First-principles data

crystal & space group & system & method & remark & result \\
\hline
vacancy-ordered double perovskite Cs2PdI6 & - & conduction electrons & r2SCAN + SOC & The undoped crystal's own electrons and holes change the coefficient by 10 μV/K or more up to 10¹⁹ per cm³ at 300 K, up to 10²⁰ at 600 K and up to 10²⁰ at 900 K, and the second set's often at heavier doping and lower temperature too. Those values hang on the gap, and on giving electrons and holes the same relaxation time. r2SCAN usually makes a gap too narrow. HSE06 gives these bands a gap of 0.40 eV & Seebeck coefficient at 600 K (doping 1e+18 per cm³) -70 μV/K; Seebeck coefficient at 600 K (doping 1e+19 per cm³) -77 μV/K; Seebeck coefficient at 600 K (doping 1e+20 per cm³) -117 μV/K; Seebeck coefficient at 600 K (doping 1e+21 per cm³) -44 μV/K \\
Bi2Te3 & #160 & valence-band holes & HSE06 + SOC & - & Seebeck coefficient at 600 K (doping 1e+18 per cm³) -74 μV/K; Seebeck coefficient at 600 K (doping 1e+19 per cm³) 148 μV/K; Seebeck coefficient at 600 K (doping 1e+20 per cm³) 236 μV/K; Seebeck coefficient at 600 K (doping 1e+21 per cm³) 115 μV/K \\
ZrSe2 & #186 & conduction electrons & r2SCAN + SOC & The undoped crystal's own electrons and holes change the coefficient by 10 μV/K or more up to 10¹⁸ per cm³ at 600 K and up to 10¹⁹ at 900 K, and the second set's often at heavier doping and lower temperature too. Those values hang on the gap, and on giving electrons and holes the same relaxation time. r2SCAN usually makes a gap too narrow. HSE06 gives these bands a gap of 0.92 eV & Seebeck coefficient at 600 K (doping 1e+18 per cm³) -474 μV/K; Seebeck coefficient at 600 K (doping 1e+19 per cm³) -528 μV/K; Seebeck coefficient at 600 K (doping 1e+20 per cm³) -334 μV/K; Seebeck coefficient at 600 K (doping 1e+21 per cm³) -140 μV/K \\
SrSi2 & #212 & conduction electrons & HSE06 + SOC & - & Seebeck coefficient at 600 K (doping 1e+18 per cm³) 92 μV/K; Seebeck coefficient at 600 K (doping 1e+19 per cm³) 84 μV/K; Seebeck coefficient at 600 K (doping 1e+20 per cm³) -16 μV/K; Seebeck coefficient at 600 K (doping 1e+21 per cm³) -91 μV/K \\
monoclinic SrAl2O4 & - & conduction electrons & HSE06 + SOC & - & Seebeck coefficient at 600 K (doping 1e+18 per cm³) -474 μV/K; Seebeck coefficient at 600 K (doping 1e+19 per cm³) -279 μV/K; Seebeck coefficient at 600 K (doping 1e+20 per cm³) -110 μV/K \\
HfOs & #221 & conduction electrons & r2SCAN + SOC & The undoped crystal's own electrons and holes change the coefficient by 10 μV/K or more up to 10²¹ per cm³ at 300 K, up to 10²¹ at 600 K and up to 10²¹ at 900 K, and the second set's often at heavier doping and lower temperature too. Those values, of which some even have their sign reversed, hang on the overlap, and on giving electrons and holes the same relaxation time. HSE06 gives these bands no gap & Seebeck coefficient at 600 K (doping 1e+18 per cm³) 9 μV/K; Seebeck coefficient at 600 K (doping 1e+19 per cm³) 9 μV/K; Seebeck coefficient at 600 K (doping 1e+20 per cm³) 9 μV/K; Seebeck coefficient at 600 K (doping 1e+21 per cm³) 7 μV/K \\
TlHg5Cl11 & #12 & valence-band holes & r2SCAN + SOC & - & Seebeck coefficient at 600 K (doping 1e+18 per cm³) 677 μV/K; Seebeck coefficient at 600 K (doping 1e+19 per cm³) 478 μV/K; Seebeck coefficient at 600 K (doping 1e+20 per cm³) 279 μV/K; Seebeck coefficient at 600 K (doping 1e+21 per cm³) 85 μV/K \\
BaAu2S2 & I41/amd & holes & HSE06 + SOC & - & Seebeck coefficient at 600 K (doping 1e+18 per cm³) 654 μV/K; Seebeck coefficient at 600 K (doping 1e+19 per cm³) 457 μV/K; Seebeck coefficient at 600 K (doping 1e+20 per cm³) 264 μV/K; Seebeck coefficient at 600 K (doping 1e+21 per cm³) 91 μV/K \\
USb2O6 & #12 & valence-band holes & r2SCAN + SOC & The undoped crystal's own electrons and holes change the coefficient by 10 μV/K or more up to 10¹⁸ per cm³ at 900 K, and the second set's often at heavier doping and lower temperature too. Those values hang on the gap, and on giving electrons and holes the same relaxation time. r2SCAN usually makes a gap too narrow. HSE06 gives these bands a gap of 2.43 eV & Seebeck coefficient at 600 K (doping 1e+18 per cm³) 596 μV/K; Seebeck coefficient at 600 K (doping 1e+19 per cm³) 399 μV/K; Seebeck coefficient at 600 K (doping 1e+20 per cm³) 210 μV/K; Seebeck coefficient at 600 K (doping 1e+21 per cm³) 72 μV/K \\
YbGa5 & #139 & valence-band holes & r2SCAN + SOC & The undoped crystal's own electrons and holes change the coefficient by 10 μV/K or more up to 10²¹ per cm³ at 300 K, up to 10²¹ at 600 K and up to 10²¹ at 900 K, and the second set's often at heavier doping and lower temperature too. Those values, of which some even have their sign reversed, hang on the overlap, and on giving electrons and holes the same relaxation time. r2SCAN can close a real gap & Seebeck coefficient at 600 K (doping 1e+18 per cm³) -32 μV/K; Seebeck coefficient at 600 K (doping 1e+19 per cm³) -32 μV/K; Seebeck coefficient at 600 K (doping 1e+20 per cm³) -33 μV/K; Seebeck coefficient at 600 K (doping 1e+21 per cm³) -43 μV/K \\
AgBi2Se3Cl & #11 & conduction electrons & r2SCAN + SOC & The undoped crystal's own electrons and holes change the coefficient by 10 μV/K or more up to 10¹⁸ per cm³ at 600 K and up to 10¹⁹ at 900 K, and the second set's often at heavier doping and lower temperature too. Those values, of which some even have their sign reversed, hang on the gap, and on giving electrons and holes the same relaxation time. r2SCAN usually makes a gap too narrow. HSE06 gives these bands a gap of 0.81 eV & Seebeck coefficient at 600 K (doping 1e+18 per cm³) -307 μV/K; Seebeck coefficient at 600 K (doping 1e+19 per cm³) -340 μV/K; Seebeck coefficient at 600 K (doping 1e+20 per cm³) -184 μV/K; Seebeck coefficient at 600 K (doping 1e+21 per cm³) -54 μV/K \\
BiNbO4 & #52 & valence-band holes & r2SCAN + SOC & - & Seebeck coefficient at 600 K (doping 1e+18 per cm³) 776 μV/K; Seebeck coefficient at 600 K (doping 1e+19 per cm³) 578 μV/K; Seebeck coefficient at 600 K (doping 1e+20 per cm³) 380 μV/K; Seebeck coefficient at 600 K (doping 1e+21 per cm³) 184 μV/K \\
LaMg2NbN4 & #31 & conduction electrons & HSE06 + SOC & - & Seebeck coefficient at 600 K (doping 1e+18 per cm³) -531 μV/K; Seebeck coefficient at 600 K (doping 1e+19 per cm³) -334 μV/K; Seebeck coefficient at 600 K (doping 1e+20 per cm³) -153 μV/K; Seebeck coefficient at 600 K (doping 1e+21 per cm³) -83 μV/K \\
KCdCl3 & Pnma & holes & r2SCAN + SOC & - & Seebeck coefficient at 600 K (doping 1e+18 per cm³) 799 μV/K; Seebeck coefficient at 600 K (doping 1e+19 per cm³) 601 μV/K; Seebeck coefficient at 600 K (doping 1e+20 per cm³) 403 μV/K; Seebeck coefficient at 600 K (doping 1e+21 per cm³) 207 μV/K \\
Cs2LiVS4 & #70 & conduction electrons & r2SCAN + SOC & - & Seebeck coefficient at 600 K (doping 1e+18 per cm³) -670 μV/K; Seebeck coefficient at 600 K (doping 1e+19 per cm³) -472 μV/K; Seebeck coefficient at 600 K (doping 1e+20 per cm³) -279 μV/K; Seebeck coefficient at 600 K (doping 1e+21 per cm³) -123 μV/K \\
Hg2Cd3SeS4 & #119 & conduction electrons & HSE06 + SOC & - & Seebeck coefficient at 600 K (doping 1e+18 per cm³) -312 μV/K; Seebeck coefficient at 600 K (doping 1e+19 per cm³) -139 μV/K; Seebeck coefficient at 600 K (doping 1e+20 per cm³) -42 μV/K \\